First-principles data

Calculations on holes in IrAl3 (P6_3/mmc, No. 194) with r²SCAN with spin–orbit coupling (remark: The undoped crystal's own electrons and holes change the coefficient by 10 μV/K or more up to 10²¹ per cm³ at 300 K, up to 10²¹ at 600 K and up to 10²¹ at 900 K, and the second set's often at heavier doping and lower temperature too. Those values, of which some even have their sign reversed, hang on the overlap, and on giving electrons and holes the same relaxation time. HSE06 gives these bands no gap) yield an absolute Seebeck coefficient S(T = 600 K) at doping level N = 1e+18 cm⁻³ of -7 μV/K, an absolute Seebeck coefficient S(T = 600 K) at doping level N = 1e+19 cm⁻³ of -7 μV/K, an absolute Seebeck coefficient S(T = 600 K) at doping level N = 1e+20 cm⁻³ of -7 μV/K and an absolute Seebeck coefficient S(T = 600 K) at doping level N = 1e+21 cm⁻³ of -6 μV/K.

With r²SCAN+U, we obtain for BaNi4O8 (R-3m, No. 166) a c_V(298 K) of 0.460 J/(g K).

With r2SCAN, we obtain for MgCr4Se8 (F-43m, No. 216) an average frequency weighted by the Mg partial VDOS of 267 1/cm, an average frequency weighted by the Cr partial VDOS of 186 1/cm and an average frequency weighted by the Se partial VDOS of 143 1/cm.

With r²SCAN+rVV10 and r²SCAN, we obtain for Ba2YAlS5 (Cmc2_1, No. 36) (remark: signs depend on the cell's orientation) a piezoelectric coefficient d15 of 1.1 pC/N, a piezoelectric coefficient d24 of 3.2 pC/N, a piezoelectric coefficient d31 of -1.2 pC/N, a piezoelectric coefficient d32 of 7.7 pC/N and a piezoelectric coefficient d33 of -4.7 pC/N.

Calculations on Ba2ScO3F (I4mm) with r2SCAN yield a Ba c-axis RMS displacement at 298 K of 0.077 angstrom, a √⟨u_⊥c²⟩ of Ba at 298 K of 0.088 angstrom, a Sc c-axis RMS displacement at 298 K of 0.082 angstrom, a √⟨u_⊥c²⟩ of Sc at 298 K of 0.064 angstrom, an O c-axis RMS displacement at 298 K of 0.104 angstrom and a √⟨u_⊥c²⟩ of O at 298 K of 0.097 angstrom.

With HSE06 with spin–orbit coupling, we obtain for mobile electrons in inverse spinel Zn2SnO4 (Imma, No. 74) an absolute Seebeck coefficient S(T = 600 K) at doping level N = 1e+18 cm⁻³ of -411 μV/K, an absolute Seebeck coefficient S(T = 600 K) at doping level N = 1e+19 cm⁻³ of -220 μV/K and an absolute Seebeck coefficient S(T = 600 K) at doping level N = 1e+20 cm⁻³ of -74 μV/K.

With r²SCAN+U and HSE06, we obtain for Ba2MnO3 (C2/c) an electronic contribution to the dielectric constant of 4.01, a lattice contribution to the static dielectric constant of 14.1, a refractive index n of 2.00, an optical birefringence of 0.019, a sub-bandgap reflectance of 0.112 and an electronic polarizability of 12.8 Å³ per formula unit.

Calculations on electrons in La3Ga3Al2SnO14 (P321) with HSE06 with spin–orbit coupling yield an absolute Seebeck coefficient S(T = 600 K) at doping level N = 1e+18 cm⁻³ of -476 μV/K, an absolute Seebeck coefficient S(T = 600 K) at doping level N = 1e+19 cm⁻³ of -282 μV/K and an absolute Seebeck coefficient S(T = 600 K) at doping level N = 1e+20 cm⁻³ of -114 μV/K.

Calculations on mobile electrons in ZnInGaTeSe3 (P1, No. 1) with r²SCAN with spin–orbit coupling yield a peak τ-scaled power factor σS²/τ at 300 K under the constraint abs(S) ≥ 100 μV K⁻¹ of 1.6 ×10¹⁰ W/(m K² s), a peak τ-scaled power factor σS²/τ at 600 K under the constraint abs(S) ≥ 100 μV K⁻¹ of 6.9 ×10¹⁰ W/(m K² s) and a peak τ-scaled power factor σS²/τ at 900 K under the constraint abs(S) ≥ 100 μV K⁻¹ of 18 ×10¹⁰ W/(m K² s).

With r2SCAN, we obtain for NaNbS6 (Cc) an enthalpy of formation of -0.77 eV atom⁻¹.

With r²SCAN and HSE06, we obtain for CaCuAs2O7 (P21/c) a vibrational frequency with the highest IR intensity of 825 1/cm, an intensity of the strongest IR band of 1320 km/mol, a combined IR intensity of all vibrational modes of 6325 km/mol and a max. polar LO freq. of 942 1/cm.

Calculations on holes in Sr2CaP4 (Fdd2, No. 43) with HSE06 with spin–orbit coupling yield a maximum PF/τ at 300 K of 16 ×10¹⁰ W/(m K² s), a maximum PF/τ at 600 K of 26 ×10¹⁰ W/(m K² s) and a maximum PF/τ at 900 K of 32 ×10¹⁰ W/(m K² s).